Within r²SCAN, substitutional Cl on the S site (Cl_S) (site 3 of 4) in seligmannite AsCuPbS3 (substitution level 1/12) is found to have a lattice parameter a of 7.616 angstrom, a b of 8.097 angstrom, a c of 9.075 angstrom, an average distance from the impurity site to the 2 nearest atoms of 2.953 angstrom and a relative variation of the volume per atom of 0.722 %. Within HSE, IORb3 [P63/mmc] is found to have a lattice parameter a of 7.921 angstrom, a c of 7.038 angstrom, a crystal density of 3.468 g/cm3, an average nearest-neighbour interatomic distance of 2.937 angstrom and a closest atom–atom distance of 2.679 angstrom.